With PBEsol ΔSCF on HSE06 geometries, we obtain for a Hf atom (bonded to 6 O at 2.02 to 2.43 Å and 1 F at 2.09 Å; bonded to the added F; 0.7 Å into the amorphous HfO2 from the interface) at an O vacancy with added 2 F (charge 0; 0.8 Å into the amorphous In2O3 from the interface) in a stack of all-amorphous HfO2-on-In2O3 stack (remark: atoms' shifts narrowly missed their lab check; one small model of the interface; the frozen core made Hf's shifts 21% too large in test molecules) a core-level Hf 4f binding-energy shift (relative to the mean line inside the amorphous HfO2 without the defect) of 0.13 eV, an initial-state part of the Hf 4f shift (relative to the mean line inside the amorphous HfO2 without the defect) of 0.17 eV and a final-state (screening) part of the Hf 4f shift (relative to the mean line inside the amorphous HfO2 without the defect) of -0.04 eV.
Calculations on the etch step (*Si)2(*SiH)SiH + HF(g) + H2O(g) → (*Si)2(*SiH)SiF + H2(g) + H2O(g) (HF replacing H, with H2O as the proton's relay) on Si(100)(2×1)-H, one H atop each dimer atom (1.18 nm² cell) with transition-state theory on HSE06-D3(BJ)//r2SCAN+rVV10 (remark: r2SCAN+rVV10 missed its lab check on barriers) yield a log10 of the rate constant of crossing the barrier in s⁻¹ (from the adsorbed state, 25 °C) of -7.1, a log10 of the rate constant of crossing the barrier in s⁻¹ (from the adsorbed state, 250 °C) of 1.0 and a log10 of the rate constant of crossing the barrier in s⁻¹ (from the adsorbed state, 600 °C) of 5.3.
With transition-state theory on optB88-vdW//r2SCAN+rVV10, we obtain for SiH2Cl2 adsorbed on clean Ge(100)-p(2×2) with buckled dimers (1.28 nm² cell) (remark: not checked against measurements) a Arrhenius activation energy of molecular desorption (250 °C) of 0.39 eV, a log10 of the rate constant of molecular desorption in s⁻¹ (150 °C) of 11.3, a log10 of the rate constant of molecular desorption in s⁻¹ (250 °C) of 12.2 and a log10 of the rate constant of molecular desorption in s⁻¹ (350 °C) of 12.8.
With r2SCAN+rVV10, we obtain for a slab model of the orthorhombic Pca21 HfO2 (101) surface (free-standing, 8 cation layers) (polar axis c, with 1 × (O replaced by N on the positive face and O replaced by F on the negative face) per 36 Å² cell) (remark: not checked against measurements) an effective coordination number in cation layer 7 (counted from the polarization's positive face) of 6.5 and an effective coordination number in cation layer 8 (counted from the polarization's positive face) of 5.1.
With DFT (LDA), we obtain for a bilayer of WSSe (S-W-Se from the bottom) on WSe2 sliding from AbA BaB to AbA CbC stacking (sites lettered from the bottom, anions in capitals, strained to a common lattice) (remark: not checked against measurements) a peak interlayer shear stress (out of AbA BaB stacking) of 753 MPa.
Calculations on the reaction Si-N + NH3 → Si-NH2 + H-N of one molecule with one Si-N bond in amorphous SiOCN (hydrogen content 11 at.%, cell composition Si40O40N18C10H14) (at one 1.75 Å bond picked for a low transition state and for a low product, with the attacked Si bonded to 2 O and 2 N, and the leaving N to 3 Si at angles of 125° and 126° to the bond, before the molecule comes) with r2SCAN+rVV10 (remark: the glass is a bond-switching model) yield a Bader charge of the attacked Si of 3.18 e and a Bader charge of the leaving N of -2.29 e.
With harmonic transition-state theory on r2SCAN+rVV10//rev-vdW-DF2, we obtain for the elementary step Ni(CH3C(O)CHC(CH2)O)(ads) → Ni(ads) + CH3C(O)CHC(CH2)O(ads) on the Ni(111) surface (remark: the same calculation in rev-vdW-DF2 missed its lab check on barriers) a log10 of the forward rate constant in s⁻¹ (200 °C) of 3.2, a log10 of the forward rate constant in s⁻¹ (300 °C) of 4.9, a log10 of the forward rate constant in s⁻¹ (400 °C) of 6.1 and a log10 of the backward rate constant in s⁻¹ (300 °C, per site at unit coverages) of 10.3.
Calculations on MoO2Cl2 adsorbed on a full inhibitor layer of butanoic acid (bound by nPrCOOH + NH2* → C4H7O2* + NH3; 4.3 per nm²), less one molecule per cell, on NH2/NH-terminated amorphous Si3N4 (4.3 NH2/nm², 4.3 NH/nm²) (1.16 nm² cell) with transition-state theory on HSE06-D3(BJ)//r2SCAN+rVV10 (remark: not checked against measurements; one patch of a glass that a learned potential made; the slab has a lower form; with estimated vibrations) yield a Arrhenius activation energy of molecular desorption (400 °C) of 0.90 eV, a log10 of the rate constant of molecular desorption in s⁻¹ (250 °C) of 9.2, a log10 of the rate constant of molecular desorption in s⁻¹ (400 °C) of 11.1 and a log10 of the rate constant of molecular desorption in s⁻¹ (550 °C) of 12.3.
Calculations on 1/3[1-100](0001) slip in indium mononitride [P6_3mc] (in the glide set, under 2% tensile biaxial strain in the plane) with HSE06 on r2SCAN geometries (remark: not checked against measurements; the cell has little or no gap) yield a unstable stacking fault energy (relaxed only along the normal) of 1344 mJ/m² and a fault energy after the whole slip (relaxed only along the normal) of 134 mJ/m².
Calculations on an O atom (bonded to 1 In, 1 Ga and 1 Zn; 3.53 Å from the defect) at interstitial H (charge -1; as H on metal; nearest metals Zn at 1.6 Å, Zn at 1.8 Å, In at 2.7 Å, In at 2.7 Å and Zn at 3.2 Å) in glassy InGaZnO4 with DFT-r2SCAN (remark: such values missed their lab check; a learned potential made the glass; usually not the lowest form at this charge; includes a lasting rearrangement of the glass; the sign means little, as η is near 1) yield a quadrupole coupling C_Q of ¹⁷O of 4.03 MHz and a field-gradient asymmetry η of 0.95.
With r2SCAN+rVV10, we obtain for a C atom (in C2H3O2; bonded to 2 O and C) of reacted acetic acid (split into C2H3O2 (on Zr) and H (on O)) on bare monoclinic ZrO2(-111) (coverage 0.75 per nm²) (remark: other products may be lower) a shortest bond length C-O of 1.26 Å, a longest bond length C-O of 1.27 Å, a bond length C-C of 1.50 Å and a height above the adsorbate-free surface's top heavy atom of 1.5 Å.
Calculations on gaseous CClI3 (name: chlorotriiodomethane) with ωB97M-V//ωB97X-D3(BJ) (remark: not checked against measurements) yield an adiabatic ionization energy (the cation is rearranged) of 9.10 eV, a vertical electron affinity of 1.22 eV, an adiabatic electron affinity of 1.88 eV and an anion vertical detachment energy of 2.76 eV.
With rev-vdW-DF2, we obtain for the reaction Ru(EtCp)2* + O* → Ru(EtCp)* + cyclo[C(CH2CH3)(O)CHCHCHCH]* on Ru(0001) precovered with 5.0 O per nm² (1.59 nm² cell) (remark: DFT didn't follow the whole path) a Ru-C distance in the transition state (breaking bond) of 2.25 Å, a C-O distance in the transition state (forming bond) of 3.09 Å, a magnitude of the transition state's imaginary frequency (rigid slab) of 79 cm-1, a net Bader charge on the adsorbate in the transition state of -0.60 e and a zero-point correction to the forward barrier of -0.04 eV.
Calculations on BuSH adsorbed on dried amorphous SiO2, with strained, exposed Si and 1.4 free OH per nm² (coverage 0.69 per nm², intact) with RPBE-D3//r2SCAN+rVV10 (remark: the same calculation in r2SCAN+rVV10 missed its lab check; one small patch, and a learned potential made the glass; the surface is metastable, as it has a lower form) yield an adsorption energy (negative if bound) of -1.13 eV.
With optB88-vdW//rev-vdW-DF2, we obtain for CH2CO on Mo(321) (remark: the same calculation in rev-vdW-DF2 missed its lab check on binding energies) a harmonic free energy of adsorption at 10 Pa (200 °C) of -1.54 eV, a harmonic free energy of adsorption at 10 Pa (300 °C) of -1.25 eV and a harmonic free energy of adsorption at 10 Pa (400 °C) of -0.98 eV.
Calculations on the reaction O-[C4H12NSi]* + WF6 → O-WF5* + [C4H12NSi]F at a full inhibitor layer of bis(dimethylamino)dimethylsilane (bound by SiMe2(NMe2)2 + H* → SiC4H12N* + C2H7N; 1.8 per nm²), less one molecule per cell, on a-Al2O3 with an OH site density of 7.2 sites/nm² (1.11 nm² cell, gas at 10 Pa) with transition-state theory on rev-vdW-DF2//r2SCAN+rVV10 (remark: not checked against measurements; an unconfirmed saddle; one patch of a glass that a learned potential made; other bonds change too; the slab has a lower form; with estimated vibrations) yield a log10 of the net rate per site in s⁻¹, ignoring competing reactions (250 °C) of -1.3, a log10 of the net rate per site in s⁻¹, ignoring competing reactions (400 °C) of -1.3 and a log10 of the net rate per site in s⁻¹, ignoring competing reactions (550 °C) of -1.3.
Calculations on t-Hf0.5Zr0.5O2:Ca (P42/nmc) with 3.12% Ca on the cation sublattice and 1.56% charge-compensating V_O on the O sublattice (clamped to the polar phase's (001) plane at -1% biaxial strain, in its own lowest orientation, one quasi-random Zr16Hf15CaO63 cell) with r2SCAN+rVV10 yield an effective coordination number of O of 3.3 and a mean bond length of O of 2.143 Å.
With PBE0-D3(BJ)//ωB97X-D3(BJ), we obtain for an intermediate in the gas-phase ligand-exchange reaction ZrF4 + Al(CH3)2Cl → ZrClF3 + Al(CH3)2F (singlet, with both the old and the new bonds) (remark: not checked against measurements) an enthalpy at 298 K relative to the separated reactants of -118.4 kJ/mol.
With scalar-relativistic r2SCAN, we obtain for an isolated system of one neutral silver atom and one neutral platinum atom (lowest electronic state found, spin-unrestricted) a net number of unpaired spins (1.1 Å apart) of 5, a net number of unpaired spins (1.4 Å apart) of 1, a net number of unpaired spins (1.5 Å apart) of 1, a net number of unpaired spins (1.6 Å apart) of 1, a net number of unpaired spins (1.8 Å apart) of 1 and a net number of unpaired spins (2 Å apart) of 1.
With r2SCAN+rVV10, we obtain for Ba-doped polar orthorhombic HfO2 (Pca2₁) with Ba on 3.12% of cation sites and charge-compensating vacancies on 1.56% of O sites (clamped to the polar phase's (001) plane at +3% biaxial strain, in its own lowest orientation, one quasi-random Hf31BaO63 cell) (remark: not checked against measurements) a theoretical band gap (counting any defect levels) of 4.53 eV.
With ωB97X-D3(BJ), we obtain for gaseous AsCl2(NEt2)⁺ (doublet, cation of: dichloro(diethylamino)arsine) (remark: the ion is at best metastable) a zero-point energy of 3.882 eV.
With r2SCAN+rVV10, we obtain for cluster of 4 W atoms on Ir(111) (lowest form found, unreacted with the surface) (remark: this method missed its lab check) a binding energy per atom against isolated adatoms (positive if bound) of 0.24 eV, an energy to detach one atom as an isolated adatom of 0.18 eV, an energy per atom relative to the bulk metal of 1.45 eV, a binding energy per atom against free atoms (positive if bound) of 6.90 eV and an energy to split into adsorbed clusters of 2 and 2 atoms of 1.47 eV.
Calculations on gaseous NiF3⁻ (triplet, anion of: nickel trifluoride) with ωB97X-D3(BJ) yield a Ni-F distance (center to ligand) of 1.832 Å, a smallest F-Ni-F angle of 118 degrees and a largest F-Ni-F angle of 119 degrees.
Calculations on an In atom (bonded to 5 O; to 6 O without the defect; 2.91 Å from the defect) at interstitial H (charge +1; as a hydroxyl; nearest metals Zn at 2.4 Å, In at 2.7 Å, In at 2.7 Å, Zn at 2.8 Å and In at 2.9 Å) in a-In-Zn-O (cation ratio In:Zn = 2:1) with HSE06 on r2SCAN geometries (remark: such values missed their lab check, which had only other elements; a learned potential made the glass; includes a lasting rearrangement of the glass) yield a quadrupole coupling C_Q of ¹¹⁵In of 292 MHz.
With RPBE//rev-vdW-DF2, we obtain for the reaction SiHCH3* → SiCH3* + H* on Co/Si-terminated CoSi(100) (remark: not checked against measurements) a reaction energy (each species adsorbed separately) of 0.28 eV.
With r2SCAN-D4/SMD//B3LYP-D4, we obtain for Si–Si oxidation by HO2⁻(aq) in silicon modeled as the Si(OH)3-SiH3 cluster (no further explicit waters, etchant at 1 mol/L, multistep oxidation) (remark: this method missed its lab check; the change with temperature is unreliable; with so few waters the separated reactants lie too high, so the etchant seems too reactive) a log10 of the Eyring rate per bond in s⁻¹ (80 °C, 1 mol/L of etchant) of 7.6.
With LAK on r2SCAN geometries, we obtain for an O atom (bonded to 3 In and 1 Zn; 2.92 Å from the defect) at an O vacancy holding two H (charge 0; as two H on metals; the missing O was bonded to 2 In and 1 Ga; nearest metals In at 1.8 Å, Ga at 2.1 Å, In at 2.4 Å, Ga at 3.1 Å and Zn at 3.4 Å) in a-In–Ga–Zn–O with cation ratio In:Ga:Zn = 3:1:2 (remark: such values missed their lab check; a learned potential made the glass; includes a lasting rearrangement of the glass) a quadrupole coupling C_Q of ¹⁷O of 2.90 MHz.
Calculations on the gas-phase reaction MoH2Cp2 + Si(OH)(NH2)3 → MoH(OSi(NH2)3)Cp2 + H2 (second reactant: a molecular model of a silanol on nitride; surface modeled: silicon nitride) with ωB97X-D3(BJ) yield an activation entropy at 298 K and 1 bar (from separated reactants, singlet path) of -177.9 J/(mol K) and a zero-point contribution to the activation enthalpy (from separated reactants, singlet path) of -9.2 kJ/mol.
Calculations on the reaction iPr-amd* → CH3CH(CH3)NC(CH3)NC(CH3)CH3* + H* on Al/Ni-terminated NiAl(110) (iPr-amd: N,N'-diisopropylacetamidinate) with optB88-vdW//rev-vdW-DF2 (remark: the same calculation in rev-vdW-DF2 missed its lab check) yield an activation barrier from the adsorbed reactant of 1.33 eV.
Calculations on an isolated system of one neutral ruthenium atom and one neutral rhenium atom (lowest electronic state found, head-on collision, by centre-of-mass energy) with scalar-relativistic LDA (remark: not checked against measurements) yield a distance of closest approach (at 300 eV) of 0.943 Å, a distance of closest approach (at 1000 eV) of 0.720 Å and a distance of closest approach (at 3000 eV) of 0.530 Å.
Calculations on Mo/N-terminated β-Mo2N(001) covered with atomic fluorine (1.08 nm² cell) with optB88-vdW//rev-vdW-DF2 (remark: not checked against measurements; the surface itself rearranges) yield a mean formation energy per adsorbate (16.7 per nm², against F2(g)) of -3.36 eV.
With PBE0-D3(BJ)//ωB97X-D3(BJ), we obtain for gaseous BCl2(OtBu) (name: (tert-butoxy)dichloroborane) (remark: not checked against measurements; the ion is at best metastable; a dipole-bound anion wouldn't show in this basis) an adiabatic electron affinity of -0.20 eV.